We ran LDA on (Zn, H) co-doped anatase TiO2 (1 Zn_Ti + 2 H_i in 8 f.u.) (relaxed to zero stress, lowest-energy configuration sampled, SG P1, axes as in ideal anatase, a ≤ b) (remark: not checked against measurements) and found that its a is 3.722 Å, its unit cell parameter b is 3.723 Å, its unit cell parameter c is 9.625 Å, its V/f.u. is 33.34 Å^3 and its maximum absolute deviation of the lattice angles α, β, γ from 90° is 0.3 degrees.